Computed values

When a regular N atom near the interface of nitrided SiO2 on the polar faces of 4H-SiC (1.1 Å into the amorphous SiO2 from interface 1, the Si face, (0001), of 4H-SiC against nitrided SiO2, total charge +1, reaction: H in a bond of the channel → H on the interface's N) is calculated with HISS + transition-state theory with a kT/h prefactor (remark: one path at one site in one model; the products have a lower arrangement; not checked against measurements), the common logarithm of the zero-point-corrected back-reaction rate in s⁻¹ at 125 °C is -2.6 and the common logarithm of the zero-point-corrected back-reaction rate in s⁻¹ at 400 °C is 4.0.